formula & case & theory & remark & quadrupole coupling C_Q of ¹⁷O [MHz] \\
\hline
amorphous InGaZnO4 of low density (4.75 g/cm³) & O atom (bonded to 3 In at 2.06 to 2.15 Å), defect-free, quenched sample 3 & r2SCAN with semicore states & such values missed their lab check; a learned potential made the glass & 4.12 \\